Relaxed structures from a DFT study of a Ge vacancy near the interface of SiO2 on Ge(001)

They can include metastable forms and reference structures, such as a clean host or a free molecule. Learned potentials proposed many of the starting structures, and made any amorphous part.

A periodic cell (Ge95H4O71Si30, charge +1, net moment 1 μB), relaxed in r2SCAN:
200
Lattice="11.3532 0 0 0 11.3532 0 -0.0758 -0.4005 28.642" pbc="T T T"
O 0.023 5.697 0.384
O 5.665 11.216 0.407
Ge 9.831 10.126 0.613
Ge 6.944 6.884 0.794
Ge 10.296 4.386 0.885
Ge 6.716 1.128 1.059
Ge 2.035 1.854 1.101
Ge 3.679 3.709 1.057
Ge 4.527 10.045 1.067
Ge 1.164 6.801 1.167
Ge 8.467 5.505 2.174
Ge 11.187 8.598 2.165
Ge 0.086 2.748 2.313
Ge 5.679 8.34 2.348
Ge 8.473 11.286 2.286
Ge 5.491 2.752 2.39
Ge 2.885 11.31 2.404
Ge 2.744 5.478 2.456
Ge 9.851 7.05 3.611
Ge 9.928 1.344 3.674
Ge 7.062 4.144 3.676
Ge 4.218 6.955 3.742
Ge 7.127 9.795 3.732
Ge 1.352 9.856 3.666
Ge 4.259 1.295 3.91
Ge 1.35 4.132 3.898
Ge 8.499 2.746 5.122
Ge 2.781 8.421 5.117
Ge 11.333 11.276 5.14
Ge 5.674 5.566 5.158
Ge 11.262 5.643 5.153
Ge 8.513 8.395 5.178
Ge 5.719 11.206 5.221
Ge 2.806 2.724 5.286
Ge 1.363 1.309 6.631
Ge 7.138 1.312 6.599
Ge 4.269 4.165 6.615
Ge 9.877 4.193 6.564
Ge 1.384 7.013 6.58
Ge 7.069 6.997 6.583
Ge 4.214 9.816 6.568
Ge 9.938 9.837 6.574
Ge 2.818 -0.103 8.018
Ge 8.552 -0.099 8.044
Ge 5.691 2.726 8.022
Ge 11.301 2.772 8.012
Ge 2.83 5.595 8.02
Ge 8.483 5.587 8.02
Ge 0 8.441 8.031
Ge 5.641 8.415 8.003
Ge 4.254 1.307 9.432
Ge 1.417 4.143 9.429
Ge 7.092 4.161 9.44
Ge 4.243 7.023 9.448
Ge 9.918 7.006 9.428
Ge 7.065 9.845 9.415
Ge 9.948 1.344 9.485
Ge 1.409 9.867 9.46
Ge 0.013 5.586 10.836
Ge 5.666 5.576 10.847
Ge 8.49 8.442 10.841
Ge 5.652 -0.108 10.886
Ge 0.077 -0.031 10.94
Ge 2.858 2.726 10.879
Ge 8.462 2.723 10.896
Ge 2.843 8.476 10.876
Ge 9.983 4.106 12.224
Ge 1.405 7.061 12.23
Ge 9.869 9.937 12.226
Ge 6.967 1.358 12.349
Ge 4.289 4.144 12.268
Ge 7.084 6.997 12.252
Ge 4.246 9.865 12.367
Ge 1.607 1.286 12.461
Ge 8.521 5.519 13.576
Ge 2.875 5.631 13.596
Ge -0.03 8.535 13.579
Ge 8.456 -0.029 13.722
Ge 0.051 2.704 13.709
Ge 5.663 8.397 13.711
Ge 5.408 2.624 13.892
Ge 3.081 -0.136 14.138
Ge 7.115 4.045 14.902
Ge 9.941 7.004 14.854
Ge 1.425 4.258 15.006
Ge 9.964 1.318 15.134
Ge 6.993 9.895 15.115
Ge 4.224 7.002 15.159
Ge 1.423 9.732 15.192
Ge 3.357 3.091 16.161
Ge 5.093 -0.204 16.289
Ge 5.692 5.379 16.323
Ge 0.415 6.159 16.256
Ge 8.681 8.534 16.311
Ge 8.731 2.978 16.382
Ge 2.284 7.822 16.449
Ge 11.085 10.942 16.516
O 9.974 9.603 16.786
O 4.35 4.349 16.895
H 9.668 4.016 16.994
O 5.591 1.3 17.119
O 8.043 2.08 17.741
O 2.594 2.428 17.654
O 6.781 5.664 17.712
O 4.549 10.201 17.709
O 10.809 5.998 17.751
O 8.248 7.881 17.87
H 2.536 8.119 17.922
O 11.301 -0.009 18.228
O 5.595 7.827 18.168
Si 6.571 1.827 18.331
Si 7.007 7.07 18.5
O 1.263 4.506 18.668
O 5.961 3.171 18.947
Si 5.118 9.209 18.863
Si 2.266 3.282 18.998
Si 0.11 5.528 19.163
O 8.875 10.736 19.258
Si 10.481 10.73 19.494
O 6.705 0.84 19.586
O 3.573 3.957 19.638
O 6.449 9.693 19.628
O 10.916 9.208 19.846
O 0.721 6.838 19.89
O 3.977 8.875 19.935
Si 7.473 10.857 20.044
Si 5.091 3.833 20.11
O 10.358 4.801 20.075
O 7.378 6.989 20.089
O 1.615 2.379 20.178
O 5.575 5.324 20.422
Si 0.396 8.179 20.746
O 10.836 0.31 20.758
O 9.472 2.556 21.165
Si 6.886 5.875 21.166
O 1.771 8.882 21.246
Si 9.522 4.171 21.306
O 8.019 4.734 21.281
Si 3.311 8.39 21.317
O 3.286 6.766 21.432
O 5.176 3.055 21.53
O 7.721 10.809 21.63
Si 1.609 2.862 21.736
O 1.631 4.513 21.725
Si 10.407 1.407 21.846
O 10.982 7.701 22.099
O 0.355 2.15 22.444
Si 2.594 5.659 22.402
O 2.896 2.388 22.574
O 4.105 9.072 22.555
O 10.259 4.542 22.706
O 6.467 6.366 22.662
Si 4.228 3.264 22.833
O 9.616 0.648 23.037
Si 8.1 0.099 23.063
O 3.796 4.811 23.096
O 7.133 1.351 23.384
O 1.68 6.521 23.425
O 4.851 0.11 23.549
Si 0.305 7.382 23.545
Si 4.316 9.976 23.883
O 5.007 2.7 24.113
O 8.284 5.285 24.149
Si 5.751 1.275 24.213
Si 9.875 5.106 24.169
Si 7.041 6.29 24.187
O 7.878 10.332 24.205
O 0.606 8.791 24.268
O 10.616 6.518 24.418
O 7.545 7.769 24.567
O 2.883 10.16 24.595
O 5.457 9.322 24.847
Si 7.065 9.228 25.052
Si 1.621 9.469 25.31
O 10.211 4.116 25.41
O 6.106 5.723 25.409
O 6.066 1.014 25.789
O 8.291 2.434 26.076
O 0.804 10.554 26.211
O 2.221 8.309 26.271
Si 9.194 3.68 26.593
H 9.631 7.93 26.616
O 7.519 9.355 26.62
Si 6.862 2.048 26.75
O 5.997 3.434 26.85
Si 6.524 4.971 26.802
O 8.157 4.907 26.953
Si 8.624 8.548 27.502
Si 0.835 10.855 27.805
Si 2.469 8.358 27.858
O 9.948 3.244 27.952
O 1.706 0.838 28.081
O 5.932 5.731 28.121
O 7.2 1.458 28.204
O 3.974 8.817 28.217
H 3.959 3.667 28.267
O 2.115 6.919 28.468
O 7.985 7.491 28.525
O 1.487 9.511 28.496
O 10.772 -0.31 28.565

A periodic cell (Ge95H4O71Si30, charge +2), relaxed in r2SCAN:
200
Lattice="11.3532 0 0 0 11.3532 0 -0.0758 -0.4005 28.642" pbc="T T T"
O 0.028 5.69 0.386
O 5.661 11.215 0.403
Ge 9.843 10.128 0.583
Ge 6.939 6.884 0.79
Ge 10.298 4.381 0.874
Ge 6.721 1.123 1.043
Ge 3.692 3.711 1.044
Ge 2.044 1.855 1.087
Ge 4.527 10.038 1.053
Ge 1.169 6.801 1.155
Ge 8.469 5.506 2.175
Ge 11.186 8.598 2.159
Ge 0.089 2.739 2.31
Ge 8.48 11.271 2.274
Ge 5.498 2.75 2.386
Ge 2.752 5.474 2.448
Ge 5.676 8.334 2.354
Ge 2.882 11.306 2.398
Ge 9.851 7.051 3.601
Ge 9.926 1.336 3.661
Ge 7.067 4.141 3.669
Ge 4.215 6.952 3.74
Ge 7.129 9.791 3.72
Ge 1.35 9.853 3.656
Ge 4.259 1.291 3.897
Ge 1.35 4.132 3.884
Ge 8.502 2.741 5.122
Ge 2.78 8.42 5.12
Ge 11.333 11.272 5.14
Ge 5.673 5.559 5.16
Ge 11.262 5.642 5.154
Ge 8.513 8.392 5.182
Ge 5.721 11.203 5.22
Ge 2.806 2.723 5.284
Ge 1.364 1.307 6.623
Ge 7.139 1.308 6.594
Ge 4.268 4.16 6.611
Ge 9.88 4.188 6.56
Ge 1.383 7.011 6.576
Ge 7.07 6.99 6.579
Ge 4.218 9.812 6.562
Ge 9.938 9.835 6.571
Ge 2.821 -0.108 8.02
Ge 8.552 -0.102 8.05
Ge 5.691 2.721 8.027
Ge 11.303 2.768 8.017
Ge 2.829 5.593 8.025
Ge 8.486 5.581 8.025
Ge 0 8.438 8.038
Ge 5.643 8.41 8.009
Ge 4.253 1.303 9.43
Ge 1.419 4.139 9.429
Ge 7.09 4.158 9.439
Ge 4.242 7.018 9.447
Ge 9.918 7.003 9.43
Ge 7.065 9.843 9.416
Ge 9.95 1.339 9.488
Ge 1.412 9.863 9.459
Ge 0.016 5.585 10.841
Ge 8.49 8.439 10.848
Ge 5.654 -0.109 10.893
Ge 0.08 -0.036 10.947
Ge 2.856 2.72 10.886
Ge 8.463 2.723 10.902
Ge 5.667 5.57 10.857
Ge 2.845 8.473 10.885
Ge 9.989 4.104 12.225
Ge 1.409 7.057 12.235
Ge 9.87 9.934 12.23
Ge 4.281 4.144 12.268
Ge 7.082 6.996 12.257
Ge 6.961 1.367 12.355
Ge 4.25 9.861 12.365
Ge 1.614 1.273 12.469
Ge 8.525 5.517 13.58
Ge 2.878 5.631 13.607
Ge -0.028 8.534 13.588
Ge 8.457 -0.027 13.727
Ge 0.054 2.702 13.715
Ge 5.664 8.395 13.72
Ge 5.402 2.635 13.903
Ge 3.096 -0.147 14.144
Ge 7.118 4.048 14.906
Ge 9.942 7.002 14.862
Ge 1.426 4.258 15.015
Ge 9.96 1.324 15.135
Ge 6.995 9.895 15.12
Ge 4.224 7.005 15.166
Ge 1.428 9.733 15.194
Ge 3.355 3.109 16.183
Ge 5.101 -0.209 16.301
Ge 5.701 5.386 16.337
Ge 0.413 6.161 16.27
Ge 8.682 8.533 16.319
Ge 8.732 2.985 16.399
Ge 2.285 7.824 16.464
Ge 11.085 10.949 16.525
O 9.98 9.604 16.77
O 4.356 4.362 16.907
H 9.672 4.021 17.011
O 5.585 1.303 17.116
O 8.034 2.081 17.742
O 2.597 2.431 17.66
O 6.801 5.669 17.712
O 4.547 10.192 17.706
O 10.802 5.995 17.754
O 8.256 7.89 17.88
H 2.545 8.119 17.935
O 11.296 -0.001 18.231
O 5.603 7.824 18.166
Si 6.562 1.828 18.337
Si 7.016 7.074 18.509
O 1.252 4.499 18.664
O 5.949 3.172 18.945
Si 5.12 9.203 18.867
Si 2.262 3.285 19.009
Si 0.104 5.525 19.169
O 8.874 10.739 19.257
Si 10.479 10.732 19.502
O 6.699 0.838 19.586
O 3.568 3.973 19.634
O 6.451 9.692 19.624
O 10.919 9.208 19.834
O 0.72 6.838 19.885
O 3.975 8.869 19.931
Si 7.472 10.858 20.046
Si 5.084 3.841 20.111
O 10.349 4.8 20.076
O 7.387 6.991 20.095
O 1.618 2.378 20.186
O 5.577 5.333 20.408
Si 0.395 8.18 20.741
O 10.838 0.309 20.763
O 9.472 2.553 21.168
Si 6.886 5.873 21.166
O 1.769 8.882 21.241
Si 9.517 4.167 21.309
O 8.013 4.727 21.281
Si 3.308 8.389 21.316
O 3.283 6.766 21.432
O 5.169 3.067 21.53
O 7.721 10.807 21.631
Si 1.608 2.863 21.745
O 1.629 4.513 21.726
Si 10.408 1.406 21.852
O 10.977 7.705 22.092
Si 2.59 5.662 22.405
O 0.353 2.151 22.451
O 4.104 9.076 22.549
O 2.895 2.391 22.583
O 10.256 4.544 22.706
O 6.46 6.361 22.66
Si 4.226 3.272 22.838
O 9.617 0.645 23.041
Si 8.1 0.099 23.064
O 3.791 4.817 23.104
O 7.134 1.353 23.383
O 1.673 6.526 23.422
O 4.851 0.115 23.543
Si 0.297 7.387 23.538
Si 4.312 9.983 23.875
O 5.012 2.708 24.113
Si 5.75 1.279 24.208
Si 9.872 5.112 24.166
O 8.279 5.284 24.152
Si 7.036 6.289 24.183
O 7.874 10.335 24.208
O 0.597 8.798 24.261
O 10.607 6.527 24.413
O 7.536 7.769 24.562
O 2.878 10.169 24.585
O 5.449 9.326 24.845
Si 7.057 9.228 25.044
Si 1.618 9.475 25.296
O 10.212 4.128 25.412
O 6.102 5.722 25.407
O 6.063 1.018 25.787
O 8.287 2.444 26.07
O 0.802 10.556 26.205
O 2.221 8.314 26.259
Si 9.191 3.689 26.587
H 9.599 7.874 26.614
O 7.51 9.345 26.617
Si 6.859 2.052 26.742
Si 6.523 4.974 26.797
O 5.996 3.438 26.861
O 8.156 4.914 26.96
Si 8.614 8.537 27.491
Si 2.471 8.358 27.842
Si 0.845 10.858 27.794
O 9.944 3.242 27.947
O 1.719 0.842 28.071
O 5.932 5.746 28.113
O 7.205 1.457 28.197
O 3.98 8.804 28.21
H 3.971 3.672 28.255
O 2.11 6.92 28.455
O 1.499 9.516 28.49
O 10.79 -0.301 28.571
O 7.978 7.539 28.58

A periodic cell (Ge95H4O71Si30), relaxed in r2SCAN:
200
Lattice="11.3532 0 0 0 11.3532 0 -0.0758 -0.4005 28.642" pbc="T T T"
O 0.053 5.665 0.359
O 5.7 11.181 0.384
Ge 9.823 10.092 0.659
Ge 6.971 6.903 0.775
Ge 10.325 4.367 0.897
Ge 6.746 1.096 1.046
Ge 2.046 1.841 1.134
Ge 3.694 3.676 1.053
Ge 1.19 6.782 1.133
Ge 4.546 10.029 1.062
Ge 8.501 5.508 2.139
Ge 11.217 8.559 2.155
Ge 0.1 2.73 2.323
Ge 5.698 8.326 2.337
Ge 8.479 11.267 2.306
Ge 5.523 2.722 2.356
Ge 2.765 5.461 2.426
Ge 2.913 11.287 2.396
Ge 7.091 4.12 3.64
Ge 9.888 7.012 3.609
Ge 9.955 1.309 3.683
Ge 4.246 6.915 3.729
Ge 1.384 9.82 3.654
Ge 7.147 9.76 3.742
Ge 4.305 1.263 3.895
Ge 1.388 4.108 3.891
Ge 8.513 2.71 5.095
Ge 5.701 5.515 5.129
Ge 11.293 5.599 5.137
Ge 2.802 8.371 5.093
Ge 0.007 11.225 5.122
Ge 8.54 8.348 5.155
Ge 5.739 11.164 5.21
Ge 2.845 2.684 5.252
Ge 9.903 4.139 6.539
Ge 4.238 9.758 6.55
Ge 1.412 1.254 6.595
Ge 7.161 1.267 6.587
Ge 4.3 4.11 6.606
Ge 7.098 6.939 6.555
Ge 1.411 6.961 6.569
Ge 9.968 9.778 6.562
Ge -0.007 2.71 7.952
Ge 5.707 2.659 8.013
Ge 2.853 5.535 7.995
Ge 8.502 5.523 7.982
Ge 5.664 8.34 7.959
Ge 0.021 8.373 8.014
Ge 2.844 11.188 7.986
Ge 8.576 11.193 8.009
Ge 4.275 1.215 9.428
Ge 10.005 1.28 9.415
Ge 1.432 4.076 9.399
Ge 7.123 4.1 9.414
Ge 4.278 6.949 9.426
Ge 9.936 6.923 9.408
Ge 1.443 9.795 9.435
Ge 7.085 9.764 9.37
Ge 8.536 2.649 10.798
Ge 2.866 2.654 10.84
Ge 0.021 5.495 10.817
Ge 5.675 5.487 10.827
Ge 2.882 8.403 10.837
Ge 8.495 8.356 10.798
Ge 0.094 -0.108 10.885
Ge 5.701 11.141 10.853
Ge 7.072 1.297 12.212
Ge 4.345 3.998 12.245
Ge 9.981 4.02 12.218
Ge 7.098 6.918 12.235
Ge 1.455 6.959 12.178
Ge 9.908 9.827 12.169
Ge 1.574 1.234 12.413
Ge 4.284 9.753 12.374
Ge 2.892 5.492 13.524
Ge 0.003 8.428 13.507
Ge 8.467 -0.138 13.617
Ge 8.503 5.438 13.564
Ge 5.45 2.333 13.738
Ge 0.003 2.591 13.708
Ge 5.678 8.266 13.767
Ge 3.059 -0.184 14.034
Ge 7.034 3.912 14.8
Ge 9.978 6.915 14.806
Ge 1.503 4.076 14.951
Ge 9.907 1.176 15.122
Ge 1.416 9.645 15.136
Ge 7.007 9.866 15.105
Ge 4.17 6.806 15.177
O 2.832 2.898 15.429
Ge 4.934 11.109 16.131
Ge 0.421 6.009 16.222
Ge 8.619 2.86 16.302
Ge 8.691 8.445 16.26
Ge 5.561 5.085 16.364
Ge 2.242 7.722 16.406
Ge 11.049 10.802 16.483
Ge 3.941 3.08 16.795
O 9.945 9.485 16.919
H 9.536 3.845 17.03
O 5.14 1.495 17.104
O 7.708 2.062 17.619
O 10.768 5.957 17.715
O 8.175 7.615 17.719
O 4.59 10.205 17.664
O 6.582 5.476 17.796
H 2.528 8.043 17.872
O 2.774 2.547 18.028
O 5.537 7.751 18.136
O -0.018 -0.054 18.173
Si 6.298 1.85 18.309
Si 6.921 6.934 18.45
O 1.083 4.448 18.843
Si 5.162 9.185 18.79
O 5.673 3.142 19.033
Si -0.002 5.602 19.174
Si 2.243 3.432 19.261
O 8.883 10.953 19.253
O 6.581 9.619 19.438
O 6.477 0.759 19.459
Si 10.493 10.824 19.475
O 3.479 4.362 19.72
O 0.659 6.932 19.824
O 10.818 9.304 19.949
Si 7.426 10.887 19.935
O 7.345 6.925 20.042
O 4.086 8.935 19.959
O 10.22 4.998 20.14
Si 4.935 3.922 20.234
O 1.795 2.478 20.484
O 5.568 5.318 20.612
O 10.93 0.475 20.666
Si 0.388 8.251 20.731
O 1.788 8.966 21.136
O 9.496 2.648 21.152
Si 6.898 5.927 21.244
Si 3.327 8.483 21.301
Si 9.498 4.254 21.37
O 7.976 4.747 21.422
O 3.281 6.86 21.477
O 7.578 10.854 21.534
O 4.864 3.028 21.574
Si 10.408 1.468 21.81
O 1.619 4.624 21.924
Si 1.579 2.973 22.018
O 11.059 7.728 22.112
Si 2.63 5.786 22.509
O 0.28 2.207 22.56
O 4.058 9.191 22.565
O 6.519 6.501 22.72
O 10.263 4.599 22.757
O 9.574 0.604 22.89
Si 8.043 0.11 22.958
O 2.764 2.556 23.023
Si 4.165 3.363 23.008
O 3.849 4.949 23.192
O 7.134 1.397 23.315
O 4.819 0.227 23.546
O 1.76 6.679 23.537
Si 0.342 7.475 23.585
Si 4.285 10.092 23.894
O 7.833 10.345 24.096
Si 5.787 1.343 24.203
O 5.112 2.81 24.166
Si 9.903 5.182 24.221
O 8.32 5.397 24.205
Si 7.047 6.359 24.265
O 0.585 8.914 24.263
O 10.668 6.585 24.448
O 2.858 10.281 24.613
O 7.492 7.833 24.708
O 5.429 9.437 24.854
Si 7.038 9.334 25.073
Si 1.607 9.561 25.325
O 10.24 4.176 25.442
O 6.117 5.71 25.447
O 6.137 1.013 25.752
O 8.341 2.442 26.057
O 2.221 8.378 26.245
O 0.77 10.609 26.238
Si 9.227 3.688 26.614
H 9.616 8.073 26.581
O 7.552 9.559 26.606
Si 6.924 2.027 26.748
Si 6.54 4.945 26.841
O 6.038 3.398 26.859
O 8.173 4.893 26.98
Si 8.593 8.643 27.482
Si 2.465 8.371 27.839
Si 0.813 10.867 27.842
O 9.976 3.219 27.957
O 1.686 0.847 28.107
O 7.263 1.4 28.18
H 3.947 3.603 28.249
O 5.929 5.653 28.174
O 3.973 8.808 28.207
O 7.845 7.503 28.32
O 2.095 6.917 28.398
O 1.483 9.514 28.493
O 10.752 -0.331 28.602

A periodic cell (Ge95H4O71Si30, charge -1, net moment 1 μB), relaxed in r2SCAN:
200
Lattice="11.3532 0 0 0 11.3532 0 -0.0758 -0.4005 28.642" pbc="T T T"
O 11.303 5.684 0.387
O 5.621 11.198 0.357
Ge 9.844 10.093 0.646
Ge 6.892 6.855 0.815
Ge 10.252 4.359 0.925
Ge 6.684 1.095 1.033
Ge 1.983 1.832 1.126
Ge 3.63 3.67 1.06
Ge 4.492 10.028 1.054
Ge 1.115 6.77 1.164
Ge 8.4 5.455 2.169
Ge 11.156 8.556 2.178
Ge 0.029 2.711 2.322
Ge 5.609 8.308 2.337
Ge 8.419 11.242 2.264
Ge 5.446 2.7 2.366
Ge 2.682 5.437 2.443
Ge 2.835 11.27 2.383
Ge 9.786 7.002 3.596
Ge 9.858 1.298 3.668
Ge 6.992 4.094 3.667
Ge 4.145 6.915 3.732
Ge 1.306 9.821 3.663
Ge 7.066 9.751 3.718
Ge 4.203 1.247 3.888
Ge 1.292 4.09 3.898
Ge 8.412 2.687 5.103
Ge 5.59 5.508 5.131
Ge 11.183 5.589 5.127
Ge 8.437 8.336 5.146
Ge 2.702 8.366 5.101
Ge 11.256 11.218 5.116
Ge 5.64 11.149 5.191
Ge 2.742 2.662 5.252
Ge 9.789 4.136 6.534
Ge 6.981 6.939 6.548
Ge 4.131 9.757 6.543
Ge 9.849 9.776 6.545
Ge 1.289 1.251 6.593
Ge 7.035 1.257 6.575
Ge 4.179 4.102 6.592
Ge 1.289 6.961 6.554
Ge 5.576 2.652 8.002
Ge 11.217 2.706 7.953
Ge 2.723 5.527 7.97
Ge 8.374 5.517 7.977
Ge 5.545 8.339 7.962
Ge 11.242 8.369 8
Ge 2.718 11.179 7.981
Ge 8.436 11.182 7.989
Ge 4.137 1.22 9.414
Ge 9.84 1.273 9.389
Ge 1.306 4.085 9.379
Ge 6.977 4.1 9.402
Ge 4.134 6.94 9.394
Ge 9.793 6.934 9.395
Ge 1.294 9.79 9.416
Ge 6.95 9.776 9.369
Ge 11.265 -0.1 10.849
Ge 2.694 2.639 10.822
Ge 8.376 2.642 10.794
Ge 5.532 5.493 10.818
Ge 11.226 5.497 10.789
Ge 2.747 8.396 10.806
Ge 8.349 8.361 10.805
Ge 5.537 11.135 10.857
Ge 1.284 6.979 12.137
Ge 6.904 1.298 12.227
Ge 4.173 4.011 12.205
Ge 9.822 4.03 12.188
Ge 6.923 6.947 12.238
Ge 9.738 9.846 12.175
Ge 1.399 1.178 12.35
Ge 4.05 9.795 12.339
Ge 2.708 5.494 13.473
Ge 8.38 5.469 13.548
Ge 11.218 8.462 13.517
Ge 8.268 -0.152 13.675
Ge 11.189 2.579 13.657
Ge 5.468 8.312 13.733
Ge 5.338 2.441 13.761
Ge 3.02 0.076 13.961
Ge 9.834 6.943 14.816
Ge 6.972 3.986 14.869
Ge 1.327 4.082 14.91
Ge 1.379 9.749 14.991
Ge 9.748 1.179 15.122
Ge 4.023 6.781 15.087
Ge 6.721 9.899 15.149
O 2.559 2.846 15.348
Ge 0.333 6.069 16.198
Ge 8.475 8.437 16.244
Ge 8.709 3.044 16.335
Ge 5.296 4.996 16.346
Ge 2.144 7.797 16.296
Ge 10.929 10.742 16.42
Ge 3.953 2.699 16.464
H 9.829 4.075 16.475
Ge 5.178 0.243 16.576
O 9.821 9.42 16.827
O 6.703 0.817 17.391
O 8.005 7.472 17.67
O 10.895 5.944 17.808
H 2.471 8.116 17.755
O 2.958 2.574 17.947
O 6.054 5.626 17.858
O 4.425 10.597 17.895
O 5.518 8.199 18.002
O 11.239 -0.126 18.11
O 8.284 2.778 18.056
Si 6.615 7.056 18.377
Si 7.077 1.844 18.576
O 1.628 4.766 18.706
Si 5.064 9.491 18.874
O 5.761 2.702 18.977
Si 2.604 3.561 19.146
Si 0.356 5.652 19.166
O 8.923 10.394 19.312
Si 10.49 10.79 19.472
O 3.924 4.334 19.709
O 6.346 10.047 19.671
O 0.831 7.055 19.83
O 7.471 1.081 19.948
O 6.813 7.045 20.009
O 4.02 8.965 19.979
O 11.14 9.476 20.143
Si 5.267 3.601 20.214
O 10.841 4.77 20.193
Si 7.633 10.842 20.165
O 1.972 2.622 20.311
O 10.588 0.717 20.46
O 6.405 4.6 20.679
Si 0.551 8.277 20.851
Si 7.087 5.95 21.168
O 9.35 2.949 21.328
O 8.657 5.614 21.266
Si 9.813 4.508 21.397
Si 3.471 8.447 21.386
O 1.924 8.893 21.448
O 3.505 6.82 21.489
O 4.895 2.782 21.559
Si 10.29 1.67 21.716
Si 1.658 3.032 21.84
O 1.769 4.677 21.817
O 7.825 10.587 21.751
O 11.137 7.642 22.142
O 0.309 2.3 22.281
Si 2.785 5.759 22.487
O 4.284 9.107 22.62
O 6.545 6.365 22.654
O 10.535 4.699 22.842
O 9.648 0.762 22.899
O 2.743 2.547 22.939
Si 4.198 3.255 22.947
Si 8.196 0.083 23.077
O 3.976 4.858 23.133
O 7.175 1.311 23.332
O 1.894 6.637 23.525
O 4.856 0.182 23.562
Si 0.468 7.429 23.603
Si 4.418 10.031 23.937
Si 5.823 1.297 24.207
O 5.113 2.741 24.153
O 8.444 5.4 24.159
Si 7.146 6.341 24.168
O 0.693 8.9 24.222
Si 10.035 5.221 24.278
O 8.072 10.414 24.326
O 7.608 7.84 24.523
O 10.812 6.609 24.564
O 2.993 10.17 24.669
O 5.593 9.45 24.897
Si 7.195 9.29 25.091
Si 1.681 9.514 25.324
O 6.211 5.748 25.376
O 10.291 4.186 25.499
O 6.152 1.019 25.773
O 8.338 2.47 26.063
O 0.842 10.589 26.206
O 2.194 8.3 26.266
Si 9.235 3.703 26.629
Si 6.913 2.066 26.747
H 9.629 7.798 26.696
O 7.609 9.335 26.663
O 6.044 3.451 26.826
Si 6.567 4.991 26.787
O 8.195 4.929 26.976
Si 8.664 8.492 27.575
Si 0.82 10.853 27.81
Si 2.428 8.33 27.858
O 9.937 3.204 27.986
O 1.682 0.836 28.09
O 5.927 5.756 28.071
O 7.212 1.457 28.197
O 3.934 8.778 28.21
H 3.896 3.618 28.261
O 2.048 6.89 28.443
O 10.746 -0.33 28.548
O 1.452 9.493 28.485
O 7.953 7.5 28.611
